With PET-OMat-S (machine-learned potential), we obtain for a P_Zn center in chalcopyrite ZnGeAs2 (1 in 16) an energy of substitution of 2.27 eV.

With TM, we obtain for an Al_Sn center (next to 3 S and 3 Se) in triclinic Sn3Pb3S4Se2 (space group P-1) (1 in 9) (remark: doubtful: it includes the strain energy of another functional's geometry) an energy of substitution of 0.04 eV.

With r2SCAN+rVV10, we obtain for a Ru_Fe center in tetragonal PtIr2Fe (space group I-4m2) (1 in 8) (remark: doubtful: it includes the strain energy of another functional's geometry) an energy of substitution of 0.65 eV.

Calculations on a Pb_Bi center in tetragonal Bi4PdRh (space group P4/mmm) (1 in 16) with r2SCAN yield an energy of substitution of 0.17 eV.